Calculated properties

Task: estimate the DFT (LDA) result for Th₂NiN [Cmcm].
Answer: density 12.03 g/cm³, energy above competing phases 147 meV/atom and states at Fermi level 0.65 per eV per atom

Task: estimate the DFT-r2SCAN result for CuVS₃(010) [Pmn2₁].
Answer: surface energy 0.05 J/m2

Task: estimate the DFT-r2SCAN result for PmCuO₂ [R3̄m] (remark: 4f moments left out).
Answer: net magnetic moment 0.00 μB/atom

Task: estimate the DFT-r2SCAN result for Sc₄AlN₃ [P6₃/mmc].
Answer: density 3.76 g/cm³, energy above competing phases 38 meV/atom, cohesive energy 5.99 eV/atom and states at Fermi level 0.25 per eV per atom